When Cr$_{2}$FeKO$_{8}$ (C2/m, #12) is calculated with HSE06 (remark: not the ground state), the theoretical largest E$_{g}$ near the Fermi energy is 2.797 eV, the theoretical occupied-unoccupied gap is 2.797 eV and the largest on-site spin moment is 4.152 Bohr magnetons.

When a $\mathrm{Si_{O}}$ center (next to 1 In and 2 Ta) in wolframite indium tantalate (P2/c, #13) (1 in 16) is calculated with HSE06, the theoretical largest E$_{g}$ near the Fermi energy is 2.081 eV and the theoretical occupied-unoccupied gap is 2.039 eV.

We ran HSE06 on Sr$_{4}$OCl$_{6}$ (strontium oxychloride) (P6$_{3}$mc, #186) and found that its theoretical largest E$_{g}$ near the Fermi energy is 6.104 eV and its theoretical occupied-unoccupied gap is 6.104 eV.

We ran HSE06+D3(BJ) on As substituting for Te in Ga4TeS3 (P3m1) (1 in 4) and found that its theoretical largest E$_{g}$ near the Fermi energy is 0.664 eV and its theoretical occupied-unoccupied gap is 0.000 eV.